Simulation summary

compound, symmetry, system, functional, remark, result
amorphous In-Ga-Zn oxide (In:Ga:Zn = 1:4:1), -, "O atom (bonded to 2 In, 1 Ga and 1 Zn; 3.77 Å from the defect) at an O vacancy holding one H (charge -1; as H on metal; the missing O was bonded to 2 Ga; nearest metals Ga at 1.9 Å, Ga at 2.3 Å, Zn at 2.6 Å, Ga at 2.9 Å and Zn at 3.0 Å)", r²SCAN, "not checked against measurements; a learned potential made the glass; metals trap two of the electrons, and in HSE06 such forms are almost never as stable as charge +1; without the cell's charged background, about 0.2 eV higher per unit of positive charge; with the core hole its sign may differ", "initial-state O 1s core-level binding energy shift relative to the O average in the defect-free film 0.40 eV; O 1s binding energy shift without final-state effects, relative to the same atom in the absence of the defect -0.12 eV"
the reaction SiH3Cl* → SiH3* + Cl* on Si-terminated NiSi2(111) precovered with 1.7 PF3 per nm², -, 1.15 nm² cell, harmonic transition-state theory on r2SCAN+rVV10//rev-vdW-DF2, "the same calculation in rev-vdW-DF2 missed its lab check on clean surfaces' barriers; any barrier to entering the layer is left out; only an estimate, as no saddle converged", "log10(reaction probability per collision from the gas) at 300 °C, site blocking by the layer ignored -4.9"
O-site N with added F close to the a-SiO₂/a-InGaZnO₄ interface, -, "z = 6.5 Å into amorphous InGaZnO₄, with z = 0 at interface 1", HISS, one site in one model; a metastable level in HSE06; the glass itself may hold the carrier; includes a wider rearrangement of the stack; an unsure charge correction; the same calculation in HSE06 missed its lab check, +3/+2 CTL referenced to the VBM of amorphous InGaZnO₄ 3.19 eV
wurtzite aluminum nitride, -, "yttrium-zirconium pair (Y_Al–Zr_Al), charge 0, spin 1/2, about Cs symmetry, nucleus: Al with 4 N at 1.82 to 1.91 Å, 3.29 Å from the atom with the most spin, mean of 2 alike", HSE06, the isotropic part lacks core polarization, smallest-magnitude principal component of A(²⁷Al) 2.41 MHz; intermediate-magnitude principal value of the ²⁷Al hyperfine tensor 3.12 MHz; aluminum-27 A-tensor principal value with the largest magnitude 5.57 MHz
OH-terminated α-cristobalite SiO₂(101) with 4.9 OH nm⁻² as single silanols, -, "reaction O-Zr(C5H5)(NMe2)2* + H2 → O-ZrH(C5H5)(NMe2)* + HNMe2 (co-reactant's ligand exchange; following O-H* + ZrCp(NMe2)3 → O-Zr(C5H5)(NMe2)2* + HNMe2; the grafted Zr is bonded to one O of the surface), 1.63 nm² supercell", HSE06-D3(BJ)//r2SCAN+rVV10, not checked against measurements, ΔE_ads of the pre-reaction complex (negative when bound) -0.10 eV; reaction energy from separated reactants to separated products at the most favorable site found 0.83 eV
CH₃N(CH₃)CHCH/CoSi₂(110) with mixed Co/Si termination, -, -, rev-vdW-DF2, -, net Bader charge of the adsorbate -0.58 e; adsorption-induced work function shift Δφ for a surface area of 1.21 nm² per adsorbate -1.05 eV; highest harmonic vibrational frequency of the adsorbate 3056 1/cm
cubic Y2O3, Ia-3, "Ni on Y's site, on the Y site with 6 O neighbours at a mean 2.28 Å, net spin 1 μB at charge 0 and 2 μB at charge -1", HSE06, such energies were too low in their lab check, "vertical transition energy for radiative electron capture, initial charge state 0 2.87 eV"
Si vacancy close to the interface of a Si₀.₇₅Ge₀.₂₅ epilayer pseudomorphically strained to Si(001), -, at a depth of 3.4 Å in the Si from interface 1, r²SCAN, one site in one model; a nearby site is lower; a lower state of another sort isn't counted; the same calculation in HSE06 missed its lab check, thermodynamic charge-state transition energy (0/-1) from the valence band top of Si₀.₇₅Ge₀.₂₅ 0.27 eV
pristine (111) facet of Rh, -, "ordered monolayer of the phosphonic acid C12H24F3O3P (R-PO(OH)2 → RPO3H* + ½ H2, R = 12,12,12-trifluorododecyl), Γ = 4.6 molecules nm⁻², 2/cell", BEEF-vdW on rev-vdW-DF2 geometries, this kind of calculation missed its lab check; such changes were mostly too negative, work function change upon coating 0.06 eV
H-covered AlN(0001̄) surface, -, "neutral Sb atom on N's site, H on 75% of the outermost-layer atoms, 1.00 nm² cell", r2SCAN+rVV10, includes a rearrangement of the surface; charges from the smooth valence density, Bader charge of the Sb atom (in the top atomic layer (a covered site)) -0.96 e; Bader charge of the Sb atom (in the top atomic layer (a threefold site)) -1.88 e; Bader charge of the Sb atom (in the third atomic layer) -2.06 e; Bader charge of the Sb atom (in the fifth atomic layer) -2.06 e
platinum silicide, Pnma, "MnP structure with b < a < c, under uniaxial tensile stress in the [100] direction", r²SCAN, "in r2SCAN the structure is unstable, or nearly so, even before it's strained", tensile stress (true) at 12.5% extension 9.85 GPa; tensile stress (true) at 13.8% extension 9.49 GPa; tensile stress (true) at 15% extension 9.21 GPa
"hydroxylated ZnO(101̄0) (wurtzite) with 3.0 terminal OH, 3.0 bridging OH and 3.0 H₂O per square nanometre", -, "reaction O-H* + InMe3 → O-InMe2* + CH4 (first ligand exchange), 1.34 nm² surface cell", r2SCAN+rVV10, not checked against measurements, "reaction energy ΔE, separated reactants → separated products -2.15 eV; energy of the adsorbed products relative to the separated reactants, before desorption -2.40 eV; E_des of the gaseous product 0.25 eV"